Simulation summary

C54 titanium disilicide, -3% uniaxial strain along [001], other dimensions held
functional: PBE
mean distance to the nearest neighbour: 2.489 Å
shortest distance from Si to its first shell of neighbours: 2.483 Å
longest distance from Si to its first shell of neighbours: 2.792 Å

orthorhombic europium rhodium thallium silicide EuRhTl$_2$Si$_2$ (space group Imma, #74)
functional: PBE+U
net magnetic moment: 1.23 μB per atom